{"compound": "outward diffusion of N at the stepped Ru(10-15) surface", "system": "the most weakly bound atom of an adsorbed layer of 4.9 N atoms/nm² (5 per cell), with the others left on the surface, from its most stable site up to 2.15 Å deep to that on the surface", "method": "r2SCAN+rVV10 on rescaled rev-vdW-DF2 geometries", "remark": "not checked against measurements; a lower route may have been missed", "overall activation barrier Ea (not ZPE-corrected) [eV]": 0.45}